First-principles data

In2Al4P3Bi3 [P3m1] | r²SCAN | atomic volume 28 Å³/atom